First-principles data

According to PET-OMAD-S (machine-learned potential), monoclinic LuIn₄GaN₆ (space group C2/m, no. 12) has a ΔE_f of -0.17 eV per atom.
At the GGA-PBEsol level, orthorhombic Li₃Lu₂ScPt₃Pb₃ (space group Imm2, no. 44) shows a calculated E_g of 0.16 eV.
According to r²SCAN, trigonal LaZrCo₂Si₂ (space group P3̄m1, no. 164) has a cell length a of 4.149 Å, a c lattice constant of 7.121 Å, a mass density of 6.324 g/cm³, an average nearest-neighbor distance of 2.588 Å, a minimum first-shell coordination distance d_min of Zr of 2.610 Å and a maximum distance from Zr to its first-shell neighbors of 2.818 Å.
At the PET-OMAD-S (machine-learned potential) level, orthorhombic ordered Ga₀.₂Al₀.₈N (space group Imm2, no. 44) (+0.5% strain applied along the [100] axis) shows an atomic volume of 10.7 Å³/atom.